| Formula | System | Functional | Remark | Decadic logarithm of the uptake rate ratio r(W(110))/r(Si₃N₄) at 150 °C | Decadic logarithm of the uptake rate ratio r(W(110))/r(Si₃N₄) at 250 °C | Decadic logarithm of the uptake rate ratio r(W(110))/r(Si₃N₄) at 350 °C |
|---|---|---|---|---|---|---|
| pristine W(110) compared with an amorphous Si₃N₄ surface carrying 4.3 NH₂ and 4.3 NH groups per nm² | initial uptake of Mo(CO)6 after the inhibitor thiophene (100 Pa; a full layer wherever it stays), precursor at 10 Pa | transition-state theory on optB88-vdW//r2SCAN+rVV10 (no better than guessing on published processes) | r2SCAN+rVV10 missed its lab check on sticking probabilities; first steps on ideal surfaces, not a film's selectivity; one patch of a glass that a learned potential made; the slab has a lower form; this approach missed its lab check on selectivity; uptake on W(110) is rough | 2.8 | 1.9 | 1.3 |